Formula & Space group & System & Theory & Smallest ħω of the three localized S modes in a rigid host lattice [meV] & S vibrational energy ħω (middle of three modes, frozen host lattice) [meV] & ħω_max of the three S modes (fixed host) [meV] \\
\hline
MoSi2 & I4/mmm & S trapped at a vacancy of Mo, S next to 5 Si & r2SCAN & 21 & 21 & 54 \\